When gaseous AsH2(OSiMe3) (name: (trimethylsiloxy)arsine) is calculated with G0W0@ωB97X-D3(BJ)//ωB97X-D3(BJ) (remark: not checked against measurements), the binding energy of the occupied level numbered 12 from the HOMO, degenerate sets counted once is 20.3 eV, the binding energy of the occupied level numbered 13 from the HOMO, degenerate sets counted once is 22.1 eV, the binding energy of the occupied level numbered 14 from the HOMO, degenerate sets counted once is 23.0 eV and the binding energy of the occupied level numbered 15 from the HOMO, degenerate sets counted once is 30.0 eV.